Calculated properties

Task: estimate the r2SCAN result for self-trapped holes (a peroxide at charge +2) in amorphous InGaZnO4 of low density (5.24 g/cm³) (on atoms within a few Å of an O site at the top of the valence band, originally bonded to In at 2.06 Å, In at 2.08 Å, In at 2.09 Å) (remark: a learned potential made the glass; not checked against measurements, and a related check on crystals missed; one site in one model; includes a lasting rearrangement of the glass; the holes would rather be in the valence band).
Answer: transition level below conduction band (+2/0) 1.37 eV and transition level above valence band (+2/0) -0.13 eV